Calculated properties

the elementary step Si3H8* ⟶ SiH3SiH2* + SiH3* on NiSi2(111) (Si termination) precovered with 5.2 CH2CHCH2/nm² (1.15 nm² cell) was studied in optB88-vdW//rev-vdW-DF2 (remark: the same calculation in rev-vdW-DF2 missed its lab check on clean surfaces' barriers; the surface itself rearranges; the layer rearranges into a higher form than its reference, and a lower one may exist; the layer has a lower arrangement that the search missed; the search may have missed a lower arrangement of the layer; no saddle, and the path may rise further), where its energy of the proposed path's top above the separately adsorbed products equals 2.50 eV.
Within optB88-vdW//rev-vdW-DF2, Si3H8* → SiH3SiH2SiH2* + H* on W-precovered, Si-terminated tetragonal WSi2(112) (18.5 W/nm²) (1.24 nm² cell) (remark: the same calculation in rev-vdW-DF2 missed its lab check on clean surfaces' barriers; an adsorbate has partly split; an adsorbed state may be short-lived; the layer is metastable; no saddle, as the path falls straight to the products; a reactant or product has no intact minimum; further bonds break past the saddle) is found to have an energy of the proposed path's top above the separately adsorbed products of 0.20 eV.
Within rev-vdW-DF2, the dissociation step H2O2(ad) → 2 OH(ad) on Mo(110) initially covered with 2.3 × 10¹⁴ acac per cm² (1.75 nm² cell, acac: acetylacetonate) (remark: this method missed its lab check on clean surfaces' barriers; the layer rearranges into a lower form than its reference; the layer has a lower arrangement that the search missed; no saddle, as the path falls straight to the products; a reactant or product has no intact minimum) is found to have an energy of the proposed path's top above the separately adsorbed products of 4.89 eV.
the reaction Ru(Me-amd)* → Ru* + Me-amd* on Ru(10-15) precovered with 13.3 O per nm² (1.35 nm² cell, Me-amd: N,N'-dimethylacetamidinate) was studied in rev-vdW-DF2 (remark: this method missed its lab check on clean surfaces' barriers; the layer rearranges into a higher form than its reference, and a lower one may exist; the search may have missed a lower arrangement of the layer; no saddle, and the path may rise further; the top lies below the separated reactants or products), where its energy of the proposed path's top above the separately adsorbed products equals -0.05 eV.
the surface reaction SiH3CH3_ad → SiH2CH3_ad + H_ad on Si-terminated NbSi2(10-12) in the presence of 9.1 coadsorbed Cl per nm² (1.53 nm² cell) was studied in RPBE//rev-vdW-DF2 (remark: the surface itself rearranges; the layer rearranges into a higher form than its reference, and a lower one may exist; the layer rearranges into a lower form than its reference; the layer has a lower arrangement that the search missed; the search may have missed a lower arrangement of the layer; may include a further rebuilding of the surface; the barrier may be far too high, as the top wasn't joined to the reactant; getting through the layer probably has a higher barrier; no saddle, as the path falls straight to the products), where its energy of the proposed path's top above the separately adsorbed products equals 0.27 eV.
the reaction Si2H6* → SiH3SiH2* + H* on Si-terminated PtSi(011) (axes b < a < c) precovered with 17.7 Pt per nm² (1.58 nm² cell) was studied in rev-vdW-DF2 (remark: this method missed its lab check on clean surfaces' barriers; a pose with a barely broken bond is lower; an adsorbed state may be short-lived; no saddle, as the path falls straight to the products; a reactant or product has no intact minimum), where its energy of the proposed path's top above the separately adsorbed products equals 1.51 eV.